| Compound | Functional | Remark | Result |
|---|---|---|---|
| crystalline TaAlC2 on amorphous HfO2 with 4.5 O/nm² between them | DFT-r2SCAN | a learned potential made the glass; this method failed its lab check | effective work function 3.688 eV |
| W3Tl on amorphous SiO2 | DFT-r2SCAN | a learned potential made the glass | effective work function 4.100 eV; work function of the parted electrode 4.072 eV; unrelaxed work of separation 0.304 J/m² |